| crystal | space group | theory | atomic volume [Å³/atom] |
|---|---|---|---|
| potassium tantalum selenide (K3TaSe4) | I-42m | HSEsol | 40.5 |